DFT results

| formula | space group | case | theory | volume [Å^3/atom] |
|---|---|---|---|---|
| As$_4$ClNaO$_6$ | P6/mmm | - | r2SCAN+rVV10 | 16.9 |
| Cu$_2$F$_7$Li$_9$O$_2$ | I4/mmm | - | r2SCAN+rVV10 | 8.7 |
| Cl$_7$GaTe | P3 | - | rev-vdW-DF2 | 32.8 |
| Cu2ZnTiS4 | P-42m | - | HSE | 21.7 |
| Co$_2$FeMn$_4$Pt | P4/nmm | - | r²SCAN | 13.2 |
| ClHfO$_4$Ta | P-1 | no spin | r²SCAN | 16.4 |
| Al$_2$Mg$_5$Po$_3$Se$_5$ | Cm | - | r2SCAN+rVV10 | 29.9 |
| Cl$_6$FeNi$_2$ | P-31m | - | GGA-PBE | 24.1 |